Simulation summary

| Formula | Case | Method | Remark | Quadrupole coupling C_Q of ¹¹⁵In [MHz] |
|---|---|---|---|---|
| low-density non-crystalline InGaZnO<sub>4</sub> (mass density 5.24 g/cm³) | In atom (bonded to 4 O; 2.18 Å from the defect) at an O vacancy (charge 0; the missing O was bonded to 1 In, 1 Ga and 1 Zn; nearest metals Ga at 1.4 Å, Zn at 1.8 Å, In at 2.2 Å, Zn at 3.0 Å and In at 3.5 Å) | LAK on r2SCAN geometries | such values missed their lab check, which had only other elements; a learned potential made the glass | 277 |